First-principles data

Crystal; Space group; System; Method; Rigid decohesion energy at an opening of 0.25 Å [J m⁻²]; Rigid decohesion energy at an opening of 0.45 Å [J m⁻²]; Rigid decohesion energy at an opening of 0.65 Å [J m⁻²]; Rigid decohesion energy at an opening of 0.9 Å [J m⁻²]; Rigid decohesion energy at an opening of 1.4 Å [J m⁻²]; Rigid decohesion energy at an opening of 2.2 Å [J m⁻²]
Ir; Fm-3m; (111) cleavage with Sc replacing Ir atoms at the fracture plane, Sc coverage 3.91 atoms nm⁻² or 1 per 4 primitive 1×1 cells, no net cell charge, cleavage through a 2.22 Å interlayer gap; r2SCAN meta-GGA; 0.514; 1.279; 2.070; 2.930; 4.085; 4.846